Compound; Symmetry; Case; Method; Atomic volume [Å³/atom]
tetragonal Ba₂Al₇Ge; P-4m2; -; PBEsol; 23
GaAlB2N4; Amm2; -1.6% biaxial strain in the (001) plane; r²SCAN; 8
tetragonal BaCaAg₂Te₂F₂; P4mm; at p = 1 GPa; PET-OMat-S (machine-learned potential); 23
hexagonal Ni₂Al₃; P6₃/mmc; -; PBEsol; 14
trigonal ScInAl₂O₆; P-3m1; -; r²SCAN+rVV10; 11
rhombohedral Sr₂AgAs; R-3m; -; LAK; 36
BaMgAg2Au; Imm2; -; optB88-vdW; 25
monoclinic InAl₃AsSb₃; Cm; at p = 1 GPa; PET-OMat-S (machine-learned potential); 29